DFT results

compound  symmetry  system  theory  remark  result
SbTeCl  C2/m  -  DFT (LDA)  -  cell volume per atom 29 Å³ per atom
AuO  P42/mmc, tetragonal  -  DFT-PBEsol  -  ΔH_f 0.1 eV atom⁻¹
Ti4Pt4Si3Ge  P-43m, cubic  -  DD-r²SCANH  -  computed bandgap 1.4 eV
Ta2NbV3Mn6  Cmmm, orthorhombic  +1% (010) biaxial strain  DFT (r2SCAN)  -  electronic DOS in a window of about ±0.4 eV centered on the Fermi energy 0.362 states/eV per atom; E_strain 3.452 meV/atom; mean in-plane normal stress in the tension-positive convention 4.016 GPa
Ga2PSb  Pmc21, orthorhombic  fixed Al2PSb cell  PBEsol+D3  doubtful: the gap is so narrow that the bands may be crossed or inverted  computed bandgap 0.1 eV
Ba2YLuO5  P1, triclinic  -  DFT (r2SCAN)  doubtful  directional harmonic mean hole mass ⟨1/m_h*⟩⁻¹ 0.964 m_e
Nb4Co3Ir  I4/mmm  -1.5% uniaxial strain along [110]  PET-MAD-S 1.6 (machine-learned potential)  -  E_strain 0.316 meV/atom; applied uniaxial stress (σ > 0 for tension) -0.574 GPa
KHCl2  C2/c, monoclinic  -  DFT-PBEsol  -  bulk elastic modulus 10 GPa